## Mg3CdTe4 in P-43m, Ir on Mg's site, an ordered alloy
r²SCAN+rVV10 results
remark: the spin is unsure
number of unpaired electrons per defect of charge +2: 1
number of unpaired electrons per defect of charge 0: 3
number of unpaired electrons per defect of charge -1: 2
μ_Ir in the PAW sphere at defect charge state q = +2: 0.48 Bohr magnetons
μ_Ir in the PAW sphere at defect charge state q = 0: 1.68 Bohr magnetons
μ_Ir in the PAW sphere at defect charge state q = -1: 1.22 Bohr magnetons

## cubic InAl3P4 in P-43m, point defect Si_i, ordered alloy
r²SCAN results
remark: the spin is unsure; a lower state may be missing; the guest may have taken a host atom's site
number of unpaired electrons per defect of charge +4: 0.0
number of unpaired electrons per defect of charge 0: 0.0